DFT results

Crystal	Symmetry	Theory	Pressure coefficient of the band gap dE_g/dP [meV/GPa]	Computed derivative of the band gap with respect to ln V [eV]	Computed derivative of the smallest direct gap with respect to ln V [eV]	Bulk modulus −V(∂P/∂V) [GPa]
Nb3SeIBr3Cl3	P3m1	r2SCAN+rVV10	-2.3	0.05	0.05	23.8